Simulation summary

Formula, Space group, System, Functional, Remark, Result
K2Hg2BiSb, P-6m2, "In substituting for Hg (next to 3 Sb), 1 in 8", GGA-PBEsol, doubtful, lattice parameter c 10.10 angstrom
cubic BaF2, #225, "neutral Li interstitial, cell size N_atoms = 24", GGA-PBE, -, greatest distance moved by any host atom 0.716 angstrom
ordered SnTe0.5S0.5, #123, -, PET-OMat-S (machine-learned potential), -, volume 29 Å³/atom
BiSb3Te6, #8, "two-dimensional crystal, 1-layer", PBE+D3(BJ), -, cleavage energy 0.7 J m⁻²
ordered Sn0.5Ge0.5S, #11, "two-dimensional crystal, 1-layer", rev-vdW-DF2, doubtful, cleavage energy 0.5 J m⁻²
Ca2PI (11-20) surface, #166, slab thickness = 12.9 Å, r²SCAN, -, avg. NN distance rNN 2.909 angstrom; geometric slab thickness excluding atomic radii 10.84 angstrom; minimum interatomic distance 2.722 angstrom
ordered Hg0.4Zn0.6S0.4Te0.6, #8, "Ga dopant on a Zn site (site 1 of 3), 1-in-9 replacement", revTPSS, doubtful: it includes the strain energy of another functional's geometry, ΔE_sub 0.8 eV
TiTa2Si6 (001) surface, #21, slab thickness = 13.1 Å, GGA-PBEsol, -, calculated band gap 0.0 eV
ordered Sc0.6Al0.2In0.2N, #8, "neutral vacancy on the Sc sublattice (site 3 of 3), cell size N_atoms = 30", LDA, doubtful, total spin moment per cell 0.422 μ_B; maximum local spin moment 0.042 μ_B
TaSiC2, #156, "Al dopant on a Si site (site 3 of 3), doped with 16.7% aluminum", AM05, -, density of states N(E) averaged over approximately EF ± 0.4 eV 0.313 states/eV per atom
rock-salt SnSb, Fm-3m, "In substituting for Sb, 1 in 16", revPBE, doubtful: it includes the strain energy of another functional's geometry, ΔE_sub 0.2 eV
RuPdSi4, #166, "In dopant on a Si site (10-fold site), 1-in-16 replacement", GGA-PBE, -, ΔE_sub 1.0 eV
ZrPtSi (110) surface, #216, slab thickness = 10.7 Å, PET-OMAD-S (machine-learned potential), -, surface energy σ 2.1 J m⁻²
CsTlClI (110) surface, #99, slab thickness = 13.7 Å, HSE06@PBE, -, conduction band minimum below the vacuum level 1.7 eV
InAl2N3, R3, -, LDA, doubtful: it includes the strain energy of another functional's geometry, E_f -1.3 eV atom⁻¹
LaMnAs (100) surface, #129, slab thickness = 10.0 Å, GGA-PBEsol, -, surface energy σ 1.1 J m⁻²
ordered Nb0.5Ta0.5O2, #8, -, PBE+D3(BJ), -, unit cell dimension a 9.906 angstrom; b-axis length 2.938 angstrom; lattice parameter c 5.174 angstrom; mass density 7.567 g/cc; avg. NN distance rNN 2.028 angstrom; interaxial angle β in the conventional cell 100.1 degrees
HfSiO4 (110) surface, #141, slab thickness = 9.4 Å, GGA-PBE, -, avg. NN distance rNN 1.726 angstrom; geometric slab thickness excluding atomic radii 8.910 angstrom; minimum interatomic distance 1.631 angstrom
Pb3Se2Te (010) surface, #12, slab thickness = 20.2 Å, WC, -, valence band maximum below the vacuum level 4.7 eV
Sc3CuAu2Si3, #38, -, PET-OMAD-S (machine-learned potential), -, vt (polycrystal) 2.973 km/s; Debye temperature (elastic) 388.0 K
Rb4PdPtC4 (010) surface, #12, slab thickness = 5.3 Å, GGA-PBEsol, -, valence band maximum below the vacuum level 1.4 eV
beta-Li2SO4, P21/c, "(001) surface, 7.9 Å film", HSE06@PBE, -, conduction band minimum below the vacuum level 0.8 eV
CuPt-ordered InSb0.5As0.5 (11-20) surface, -, slab thickness = 6.8 Å, RPBE, doubtful: it includes the strain energy of another functional's geometry, surface energy σ 0.3 J m⁻²
MgZn2O3, #8, -, GGA-PBE, -, avg. distance from Mg to its 4 NNs 1.989 angstrom